Calculated properties

Sb at the Cu(111)/Ta2N(0001) coincidence interface (trigonal Ta2N, Ta-terminated), most stable site, one solute atom per 0.72 nm², matched at 13:9 surface cells, rotated by 13.9°, Ta2N strained by -1.2% and -1.2% by DFT (r2SCAN) (remark: an idealized interface, with no sites tried inside the Ta2N) → shortest Sb-Cu distance from the solute 2.61 Å, Bader charge of the Sb solute 0.05 e, Voronoi volume of the Sb solute 13.0 Å³